## Mo(110)-(2×1) with 0.5 ML of O in threefold hollow sites, surface O atom (bonded to 3 Mo, and to Hf of the adsorbate; 0.2 Å above the adsorbate-free surface's top heavy atom; one of 2 alike) beside reacted HfCp2Me2 (split into C11H13Hf (on O) and CH3 (on Mo)), coverage 0.89 per nm²
r2SCAN+rVV10 results
remark: other products may be lower
shortest bond length O-Mo: 2.05 Å
longest bond length O-Mo: 2.20 Å
bond length O-Hf (to the adsorbate): 2.24 Å